With HSE06, we obtain for B2CS in I-42d a CBM effective mass of 0.35 m0. Calculations on Y2Si2Se7 in C2/m with HSE06 yield a calculated minimum direct band gap of 1.885 eV. With PBEsol, we obtain for B6AsP3Sb2 in P1 (remark: without LO-TO splitting) a highest optical phonon frequency at Γ of 776 cm⁻¹. Calculations on rock-salt SnTe in Fm-3m with LDA yield a bulk modulus of 52 GPa. Experimentally, SnTe (Fm-3m) has a bulk modulus of 42 GPa (rock-salt). Calculations on cesium magnesium silver selenide (CsMgAgSe2) in Cmme with r2SCAN (remark: without LO-TO splitting) yield a highest optical phonon frequency at Γ of 342 cm⁻¹. Calculations on ordered Sc2In0.5Ga0.5 in Amm2 with LAK yield a calculated Eg of 0.00 eV. With r2SCAN, we obtain for ordered Cd0.25Zn0.75Se0.75Te0.25 in R3m a mass per unit volume of 5.451 g/cc, an average distance from each atom to its closest neighbor of 2.488 Å, a unit-cell edge length a of 4.164 Å, a c of 40.96 Å and an average of the 4 shortest interatomic distances from the Cd site of 2.666 Å. With MS1, we obtain for titanium tin selenide (TiSn2Se6) in C2/m (-2% isotropic strain within the (001) plane) a DOS within ~0.2 eV of EF of 0.135 states/eV per atom. With HSE06, we obtain for platinum aluminum silicide (PtAl4Si) in R-3m (remark: doubtful: it includes the strain energy of another functional's geometry) an enthalpy of formation of -0.52 eV per atom. With PET-MAD-S 1.6 (machine-learned potential), we obtain for Pb4Se2STe in Cm an enthalpy of formation of -0.63 eV per atom. With LDA, we obtain for PtLaAsO in P4/nmm a DOS within ~0.2 eV of EF of 0.407 states/eV per atom. Calculations on strontium iridium aluminum silicide (Sr2Ir2AlSi) in P4mm (-4.5% isotropic strain within the (001) plane) with PBEsol yield a lowest optical-branch frequency at the BZ center (negative for an imaginary mode) of 100.0 cm⁻¹. With vdW-DF, we obtain for AlGeTe2 in R-3m (on the lattice of InGeTe2) (remark: without LO-TO splitting) a highest optical phonon frequency at Γ of 175 cm⁻¹. With LDA, we obtain for zirconium niobium tantalum germanide (ZrNbTa2Ge2) in P4mm a calculated Eg of 0.00 eV. With r2SCAN, we obtain for SbCrO3 in R3c a net spin moment of 0.00 Bohr magnetons per atom. With LDA, we obtain for calcium cadmium oxide (Ca2CdO3) in Immm a calculated minimum direct band gap of 2.538 eV. With r2SCAN, we obtain for Zr2NiSi2 in P4/mbm a DOS within ~0.2 eV of EF of 0.426 states/eV per atom. With HISS, we obtain for tungsten titanium molybdenum telluride (W2TiMoTe8) in P-6m2 (uniaxial [11-20] strain of -1.5%) (remark: doubtful) a calculated Eg of 0.22 eV. Calculations on K2TlVSe4 in I-42m (at 0.5 GPa) with PBEsol (remark: doubtful) yield an εs of 14.4. With LDA, we obtain for TlYGeBr6 in P312 (remark: without LO-TO splitting) a highest optical phonon frequency at Γ of 205 cm⁻¹. With PBEsol+SOC, we obtain for MoCl3 in R-3c (remark: not the ground state) a calculated Eg of 0.34 eV. Calculations on NbAgCo4 intermetallic in F-43m with PBEsol yield a DOS within ~0.4 eV of EF of 1.299 states/eV per atom, a degree of spin polarisation around EF of -47.82 % and a max. atomic spin moment ms of 0.834 μB. Calculations on vanadium aluminum carbide (V3AlC2) in P6_3/mmc with r2SCAN+rVV10 yield an enthalpy of formation of -0.65 eV per atom. Calculations on ordered Mg0.25Cd0.25Zn0.5O in I-42m with r2SCAN (remark: without LO-TO splitting) yield a highest optical phonon frequency at Γ of 553 cm⁻¹.